Task: estimate the vdW-DF-C09 result for Ga1 O3 Y1 (#221) (lattice fixed to that of LaGaO3).
Answer: hole mass (harmonic mean over directions) 0.787 m_e